Experiment gives unstrained YSi2 (phase not stated) a band gap of 0 eV (metallic, no gap). Within HSE06, hexagonal YSi₂ (P6/mmm) (+2% [0001] uniaxial strain, lateral dimensions fixed) is found to have a theoretical band gap of 0.0 eV.
Experimentally, LaSb (NaCl type, Fm-3m) has a band gap of 0 eV (a metal, no gap). hexagonal LaSb (P6₃/mmc) was studied in BEEF-vdW, where its theoretical band gap equals 0.0 eV.
Within HSE06, tetragonal Sr₄Bi₂Se (I4/mmm) is found to have a theoretical band gap of 0.6 eV.
orthorhombic Pd₂Pt₆Ga (Imm2) was studied in HSE06, where its theoretical band gap equals 0.0 eV.
rhombohedral CuGa₄MnSe₈ (R3m) (at the lattice parameters of CuIn₄MnSe₈) was studied in HSE06, where its theoretical band gap equals 0.0 eV.
monoclinic Ta₅Mo₂ (C2/m) was studied in HSE06, where its theoretical band gap equals 0.0 eV.
Experimentally, unstrained Zr2Si (tetragonal, I4/mcm) has a band gap of 0 eV (metallic, no gap). Within HSE06, tetragonal Zr₂Si (I4/mcm) (uniaxial strain ε = +0.75% along [001]) is found to have a theoretical band gap of 0.0 eV.
monoclinic In₅N₃As₂ (C2) was studied in TASK, where its theoretical band gap equals 0.0 eV.